* tetragonal Zn$_2$RuZr in P4/mmm: PET-OMat-S (machine-learned potential) (remark: without LO-TO splitting) highest zone-center phonon frequency 232 cm⁻¹
* InAl3P2As2 in R3m, +1% biaxial strain in the (0001) plane: PBEsol+D3(BJ) volume 22.6 Å³ per atom
* NbFePt2 in P4/mmm: PET-OMat-S (machine-learned potential) formation energy -0.45 eV per atom
* tetragonal SnCa$_3$S$_4$ in P4/mmm: DFT (LDA) (remark: without LO-TO splitting) highest zone-center phonon frequency 274 cm⁻¹